DFT results

compound  space group  case  theory  remark  result
amorphous Ga-Zn-O with Ga:Zn = 1:1  -  O atom (bonded to 2 Ga and 1 Zn; 3.67 Å from the defect) at an O vacancy (charge +2; the missing O was bonded to 2 Ga and 1 Zn; nearest metals Zn at 2.0 Å, Ga at 2.2 Å, Ga at 2.9 Å, Zn at 3.3 Å and Ga at 3.5 Å)  LAK on r2SCAN geometries  such values missed their lab check; a learned potential made the glass  ¹⁷O quadrupole coupling constant (C_Q) -4.59 MHz
pyridine adsorbed on bare amorphous Al2O3  -  not dissociated, surface concentration 0.90E14 cm-2  r2SCAN+rVV10  one small patch, and a learned potential made the glass; a bond of the surface opens  adsorption-induced deformation energy of the surface 0.88 eV; distortion energy of the adsorbate, E_dist,ads 0.03 eV; interaction energy of the deformed adsorbate and surface -2.73 eV; ΔE_c,nl on adsorption (nonlocal dispersion term) -0.33 eV
quartz (O2Si)  P3221  P_Si–P_Si center, total magnetic moment 1 μB for q = -1 and 0 μB for q = -2, metastable configuration at q = -1  DD-r2SCAN  one charge is never the lowest (negative U); such values missed their lab check  Franck–Condon relaxation energy in charge state -1 after a vertical transition from charge state -2 1.89 eV; Franck–Condon relaxation energy in charge state -2 after a vertical transition from charge state -1 2.07 eV
stibnite Sb2S3  Pnma  W on Sb's site, on the 4c site with 5 S neighbours at a mean 2.70 Å  r2SCAN+rVV10 with HSE06 band edges  -  maximum stable charge state, q_max 3 e
rhodium silicide RhSi  Pnma  vacancy-assisted copper migration, substitutional on the Rh site, paired with a Rh vacancy, b < a < c setting  r2SCAN  not checked against measurements  E_b(solute–vacancy), with E_b > 0 for attraction 0.40 eV
Ge(110) with H termination away from the reaction site  -  reaction I* + H* → HI(g) (recombinative desorption) at two top atoms that face each other across a trough (Ge-I and Sn-H), 1.36 nm² supercell  rev-vdW-DF2//r2SCAN+rVV10  r2SCAN+rVV10 missed its lab check on barriers; no saddle was found  E_a 1.84 eV
β-Ga2O3  C2/m  C_O–Ca_Ga center, charge 0, spin 1/2, on the O site with 3 Ga at a mean 1.91 Å and the Ga site with 6 O at a mean 2.00 Å, about C1 symmetry, nucleus: Ga with 5 O at 1.99 to 2.08 Å and 1 C at 2.06 Å, 2.06 Å from the atom with the most spin  HSE06  -  C_Q(⁶⁹Ga) -27.6 MHz; η_EFG 0.61; N↑ − N↓ in the atom's Voronoi cell 0.006 electrons; N_s↑ − N_s↓ in the atom's PAW sphere -0.003 electrons; atomic d spin population ρ_d (PAW sphere) 0.005 electrons
N2H4 on the pristine bixbyite In2O3 (111) surface  -  not dissociated, surface concentration 0.56E14 cm-2  r2SCAN+rVV10  -  adsorption-induced deformation energy of the surface 0.16 eV; distortion energy of the adsorbate, E_dist,ads 0.09 eV; interaction energy of the deformed adsorbate and surface -1.83 eV; ΔE_c,nl on adsorption (nonlocal dispersion term) -0.23 eV; adsorption-induced change in zero-point energy 0.09 eV; maximum harmonic frequency of the adsorbate 3525 cm⁻¹